monoclinic Br1 I1 In2 Te2 (No. 8) by rVV10 → calculated smallest direct gap 0.909 eV